Computed values

Crystal; Symmetry; Case; Functional; Remark; Result; experiment
monoclinic Ag2BrCl3; Pm; -; v2-sregTM; doubtful: a missing or small moment may come from starting with too little spin, or none; DOS near EF (about ±0.4 eV) 0.656 states/eV per atom; -
rhombohedral Pt6Al8Si; R-3; -; hybrid DFT (HSE06); -; DOS near EF (about ±0.4 eV) 0.147 states/eV per atom; -
monoclinic strontium tin oxide (SrSnO3); P2_1/m; neutral Cu_i, supercell size: 30 atoms; r2SCAN+D3(BJ)-ATM; -; "calculated largest gap near EF 0.937 eV; calculated energy gap between occupied and unoccupied states 0.000 eV"; SrSnO3 (Pnma): optical gap = 3.88 eV (298 K, direct allowed, undoped sample, UV-visible absorption)
orthorhombic Pb2CdTe3; Immm; -; r2SCAN+rVV10; -; formation enthalpy -0.45 eV atom⁻¹; -
monoclinic YZr2Zn9; C2/m; Na_Zr, site fraction 1/6; DFT (PBEsol); -; DOS near EF (about ±0.4 eV) 0.568 states/eV per atom; -
orthorhombic BaSr3Ni2H8; Amm2; -; hybrid DFT (HSE06); -; average distance d_avg from Ba to the 8 nearest atoms 2.654 Å; -
Sr2SnI6; R-3m; In substituting for Sn, 1 in 4; rVV10; doubtful: the moment doesn't fit the electron count, so bands are partly filled on this k-mesh; "M_tot per cell 0.556 μ_B; largest on-site spin moment 0.167 μ_B"; -
Ni2In3Sn; Pn-3m; -; DFT (LDA); doubtful: it includes the strain energy of another functional's geometry; ΔH_mix relative to NiSn2 (Fm-3m) and NiIn2 (Fm-3m) -12.79 meV per atom; -
tetragonal Mn3Co5Ni2; P4/mmm; -; DFT (PBEsol); not the ground state; V/N 10.3 Å³ per atom; -
trigonal RbCoBiCl6; P312; -; DFT (r2SCAN); -; largest on-site spin moment 2.656 μ_B; -
MgCdSSe; Pmn21; (100) surface, 8.3 Å film; DFT (r2SCAN); -; electron affinity 3.63 eV; -
orthorhombic Cs2Pd2CoS4; Fmmm; neutral v_Cs, supercell size: 36 atoms; DFT (PBEsol); -; "M_tot per cell 5 μ_B; largest on-site spin moment 1.137 μ_B"; -
trigonal ZrNb3Al2C2; P3m1; -; TM; -; DOS near EF (about ±0.2 eV) 0.395 states/eV per atom; -
orthorhombic TiTaNi2Si2; Amm2; -; DFT (LDA); -; DOS near EF (about ±0.2 eV) 0.641 states/eV per atom; -
hexagonal HfZrSnN; P-6m2; -; SG4; -; DOS near EF (about ±0.4 eV) 0.443 states/eV per atom; -
ScInS3; -; neutral v_S (next to 1 In and 2 Sc) in a sheet, supercell size: 20 atoms; HSE12; doubtful; electron affinity 4.00 eV; -